Simulation summary

Compound & Method & Remark & Result \\
\hline
crystalline Rh3Pb on amorphous HfO2 & r²SCAN & a learned potential made the glass & work function of the metal surface exposed by separating the interface 4.410 eV; unrelaxed interfacial separation energy per unit area 0.887 J m-2 \\
Co$_{3}$Ga/a-HfO$_{2}$ stack & r²SCAN & a learned potential made the glass & work function of the metal surface exposed by separating the interface 4.317 eV; unrelaxed interfacial separation energy per unit area 1.301 J m-2 \\
Ta$_{3}$Ni/a-HfSiO$_{4}$ stack & r²SCAN & a learned potential made the glass & work function of the metal surface exposed by separating the interface 4.035 eV; unrelaxed interfacial separation energy per unit area 2.017 J m-2 \\
Fe3Hf on amorphous HfO2 & r²SCAN & a learned potential made the glass & work function of the metal surface exposed by separating the interface 3.655 eV; unrelaxed interfacial separation energy per unit area 3.400 J m-2 \\
largely disordered HfLa/a-ZrO$_{2}$ stack, with 7 interfacial O atoms per nm² & r²SCAN & a learned potential made the glass & work function of the metal surface exposed by separating the interface 2.818 eV \\
crystalline Hf$_{3}$WN$_{4}$/a-ZrO$_{2}$ stack & r²SCAN & a learned potential made the glass & work function of the metal surface exposed by separating the interface 4.221 eV; unrelaxed interfacial separation energy per unit area 1.395 J m-2 \\
WZr/a-HfO$_{2}$ stack & r²SCAN & a learned potential made the glass & work function of the metal surface exposed by separating the interface 3.346 eV; unrelaxed interfacial separation energy per unit area 3.030 J m-2 \\
crystalline Zn3Ni on amorphous HfO2 with 2 O/nm² between them & r²SCAN & a learned potential made the glass & work function of the metal surface exposed by separating the interface 4.832 eV; unrelaxed interfacial separation energy per unit area 2.173 J m-2 \\
crystalline Hf$_{3}$ZrN$_{4}$/a-HfO$_{2}$ stack & r²SCAN & a learned potential made the glass & work function of the metal surface exposed by separating the interface 2.668 eV; unrelaxed interfacial separation energy per unit area 2.601 J m-2 \\
MoPt/a-Al$_{2}$O$_{3}$ stack & r²SCAN & a learned potential made the glass & work function of the metal surface exposed by separating the interface 4.452 eV; unrelaxed interfacial separation energy per unit area 1.811 J m-2 \\
Hf$_{3}$Mo/a-HfO$_{2}$ stack & r²SCAN & a learned potential made the glass & work function of the metal surface exposed by separating the interface 3.583 eV; unrelaxed interfacial separation energy per unit area 3.585 J m-2 \\
Ag$_{3}$Os/a-HfO$_{2}$ stack & r²SCAN & a learned potential made the glass & work function of the metal surface exposed by separating the interface 4.150 eV; unrelaxed interfacial separation energy per unit area 0.558 J m-2 \\
In$_{3}$Zn/a-Al$_{2}$O$_{3}$ stack & r²SCAN & a learned potential made the glass & work function of the metal surface exposed by separating the interface 3.914 eV; unrelaxed interfacial separation energy per unit area 0.522 J m-2 \\
largely disordered Tl/a-ZrO$_{2}$ stack, with 7 interfacial O atoms per nm² & r²SCAN & a learned potential made the glass & work function of the metal surface exposed by separating the interface 4.399 eV \\
crystalline Pt3Nb on amorphous HfO2 & r²SCAN & a learned potential made the glass & work function of the metal surface exposed by separating the interface 4.680 eV; unrelaxed interfacial separation energy per unit area 3.046 J m-2 \\
largely disordered Cd3Ir on amorphous ZrO2 with 4.5 O/nm² between them & r²SCAN & a learned potential made the glass & work function of the metal surface exposed by separating the interface 5.113 eV \\
crystalline NbAlC$_{2}$/a-HfO$_{2}$ stack, with 2 interfacial O atoms per nm² & r²SCAN & a learned potential made the glass & work function of the metal surface exposed by separating the interface 5.074 eV; unrelaxed interfacial separation energy per unit area 3.519 J m-2 \\
Ta3Ag on amorphous ZrO2 & r²SCAN & a learned potential made the glass & work function of the metal surface exposed by separating the interface 3.929 eV; unrelaxed interfacial separation energy per unit area 2.003 J m-2 \\
Zn$_{3}$Mo/a-HfO$_{2}$ stack & r²SCAN & a learned potential made the glass & work function of the metal surface exposed by separating the interface 4.118 eV; unrelaxed interfacial separation energy per unit area 1.109 J m-2 \\
largely disordered PbPt/a-HfO$_{2}$ stack, with 4.5 interfacial O atoms per nm² & r²SCAN & a learned potential made the glass & work function of the metal surface exposed by separating the interface 4.911 eV \\
largely disordered IrSc/a-Al$_{2}$O$_{3}$ stack, with 7 interfacial O atoms per nm² & r²SCAN & a learned potential made the glass & work function of the metal surface exposed by separating the interface 3.684 eV \\
crystalline HfMoN$_{2}$/a-Al$_{2}$O$_{3}$ stack & r²SCAN & a learned potential made the glass & work function of the metal surface exposed by separating the interface 2.978 eV; unrelaxed interfacial separation energy per unit area 1.809 J m-2 \\
largely disordered AgAl/a-HfO$_{2}$ stack, with 7 interfacial O atoms per nm² & r²SCAN & a learned potential made the glass & work function of the metal surface exposed by separating the interface 5.165 eV \\
LuNb/a-Al$_{2}$O$_{3}$ stack & r²SCAN & a learned potential made the glass & work function of the metal surface exposed by separating the interface 2.971 eV; unrelaxed interfacial separation energy per unit area 3.786 J m-2 \\
In$_{3}$Ta/a-HfO$_{2}$ stack & r²SCAN & a learned potential made the glass & work function of the metal surface exposed by separating the interface 4.071 eV; unrelaxed interfacial separation energy per unit area 0.648 J m-2 \\
crystalline MoW on amorphous ZrO2 with 2 O/nm² between them & r²SCAN & a learned potential made the glass & work function of the metal surface exposed by separating the interface 4.854 eV; unrelaxed interfacial separation energy per unit area 3.761 J m-2 \\
crystalline W$_{3}$Tl/a-Al$_{2}$O$_{3}$ stack, with 4.5 interfacial O atoms per nm² & r²SCAN & a learned potential made the glass & work function of the metal surface exposed by separating the interface 4.664 eV; unrelaxed interfacial separation energy per unit area 1.797 J m-2 \\
crystalline Nb3ScN4 on amorphous HfSiO4 with 2 O/nm² between them & r²SCAN & a learned potential made the glass & work function of the metal surface exposed by separating the interface 4.610 eV; unrelaxed interfacial separation energy per unit area 2.423 J m-2 \\
crystalline TaWN$_{2}$/a-ZrO$_{2}$ stack, with 2 interfacial O atoms per nm² & r²SCAN & a learned potential made the glass & work function of the metal surface exposed by separating the interface 5.650 eV; unrelaxed interfacial separation energy per unit area 1.992 J m-2 \\
MoZr/a-HfO$_{2}$ stack & r²SCAN & a learned potential made the glass & work function of the metal surface exposed by separating the interface 3.504 eV; unrelaxed interfacial separation energy per unit area 3.089 J m-2 \\
crystalline CrMo/a-Al$_{2}$O$_{3}$ stack, with 2 interfacial O atoms per nm² & r²SCAN & a learned potential made the glass & work function of the metal surface exposed by separating the interface 4.759 eV; unrelaxed interfacial separation energy per unit area 1.952 J m-2 \\
largely disordered Hf$_{3}$Ru/a-Al$_{2}$O$_{3}$ stack, with 7 interfacial O atoms per nm² & r²SCAN & a learned potential made the glass & work function of the metal surface exposed by separating the interface 3.799 eV \\